Calculated properties

clean (110) surface of molybdenum, reaction MoCl5 → MoCl4* + Cl* at a full inhibitor layer of (dimethylamino)dimethyl(3,3,3-trifluoropropyl)silane (bound by SiMe2(C2H4CF3)(NMe2) → SiC7H15NF3* + ½ H2; 2.0 per nm²), less one molecule per cell,, surface cell area 1.54 nm², p = 10 Pa
functional: transition-state theory on r2SCAN+rVV10
remark: not checked against measurements; an upper limit; with estimated vibrations
log10 of the reaction probability per collision (400 °C): 0.0

amorphous HfO2 surface with an OH density of 6.7 nm⁻², reaction OH* + Hhfac → hfac* + H2O (Hhfac = hexafluoroacetylacetone (enol)), surface cell area 1.19 nm², p = 10 Pa
functional: transition-state theory on HSE06-D3(BJ)//r2SCAN+rVV10
remark: r2SCAN+rVV10 missed its lab check on sticking probabilities; one patch of a glass that a learned potential made
log10 of the reaction probability per collision (250 °C): -0.1

bare TiN(100), reaction [C6H6N]* + WOCl4 → Cl* + [C6H6N]WOCl3 at a full inhibitor layer of aniline (bound by aniline → C6H6N* + ½ H2; 4.5 per nm²), 1.78 nm² cell, gas at 10 Pa
functional: transition-state theory on rev-vdW-DF2//r2SCAN+rVV10
remark: not checked against measurements; from a constrained structure, not a true saddle; the top may be a constrained point on the way into the layer; with estimated vibrations
log10 of the reaction probability per collision (400 °C): -15.0